r2SCAN run on ZrNb5C6 [C2/m, No. 12] finished: average volume per atom = 11.5 Å³/atom
r2SCAN run on V2AgAl [I4/mmm, No. 139] finished: ρ = 6.21 g/cc, cohesive energy (E_coh) = 3.85 eV atom⁻¹, DOS at EF = 0.50 per eV per atom
DFT (HSE06) run on Ba2SrY2Cu2PtO10 [C2/m, No. 12] finished: energy gap Eg of the HSE06 starting point for one-shot GW = 3.55 eV
r2SCAN+rVV10 run on LiGeTe2 [P2/m] finished: K0 = 24 GPa